DFT results

- Rh<sub>3</sub>Ni (space group Pmmm, no. 47), neutral Ni on the Rh site (next to 2 Ni and 10 Rh), 32-atom cell: PBEsol electronic DOS in a window of about ±0.4 eV centered on the Fermi energy 1.608 states/eV per atom, DOS spin polarization near E<sub>F</sub> -1.42 %, total magnetic moment per cell 1.689 Bohr magnetons, max. atomic spin moment m<sub>s</sub> 0.164 Bohr magnetons
- HfZrMoRh (space group F-43m, no. 216), neutral Zr vacancy, 32-atom cell: r²SCAN+SOC electronic DOS in a window of about ±0.4 eV centered on the Fermi energy 0.873 states/eV per atom